Within DFT (r2SCAN), IrRu₂Sc₃ (P4/mmm) is found to have a 400–700 nm absorption cross section per volume of a sphere in water in the small-particle limit of 16 μm²/μm³ and a 700–1350 nm absorption cross section per volume of a sphere in water in the small-particle limit of 7.8 μm²/μm³.

Al₄LaNiPt₂ (R-3m) was studied in DFT (r2SCAN), where its average La Bader charge equals 1.40 e, its average Ni Bader charge equals -1.10 e, its average Pt Bader charge equals -3.32 e and its average Al Bader charge equals 1.59 e.

Ca₂CrO₈Ta₂ (P-1) was studied in r²SCAN+U, where its AFM ordering temperature (T_N) equals 7.4 K, its T_MFA equals 82 K, its T_CW equals -85 K, its spin wave (SW) bandwidth W_SW equals 7.5 meV and its maximum magnon velocity v_max equals 3.0 km/s.

Within r²SCAN+SOC, AgCl₆Na₂Sc (R3) is found to have a hole-band spin splitting of 5 meV, an α (VB spin splitting) of 0.09 eV Å and a conduction-band spin splitting Δ_c of 0.00 meV.

Ca₂N₄TaY (P2/m) was studied in DFT (r2SCAN), where its ratio of bulk to shear moduli (K/G) equals 1.34, its compressional wave velocity equals 7.30 km/s, its v_t equals 4.46 km/s, its mean acoustic wave velocity equals 4.93 km/s, its Debye temperature equals 618 K and its minimal lattice thermal conductivity (k_min) equals 1.6 W/(m K).

CdF₈K₂La (Pmmm) was studied in DFT (r2SCAN), where its saturation magnetic polarisation J_s equals 0.059 T.

CsMg₄Mn₆O₁₅ (Im-3m) was studied in r²SCAN+U, where its d ln M/d ln V equals 0.32 and its B equals 130 GPa.

ErNa₂S₄Sb (P2/m) was studied in hybrid DFT (HSE06) (remark: 4f levels left out), where its calculated E_g equals 2.11 eV.